crystal	system	method	remark	¹⁷O quadrupolar coupling constant C_Q [MHz]	EFG tensor asymmetry
a-InGaZnO4 (cooling rate 3 K/ps)	O atom (bonded to 3 Ga; to 2 Ga and 1 Zn without the defect; 1.46 Å from the defect) at an O vacancy (charge +2; the missing O was bonded to 3 Ga; nearest metals Ga at 1.7 Å, Ga at 2.1 Å, Ga at 2.7 Å, Ga at 2.7 Å and In at 3.3 Å)	r²SCAN	such values missed their lab check; a learned potential made the glass; includes a lasting rearrangement of the glass	5.29	0.41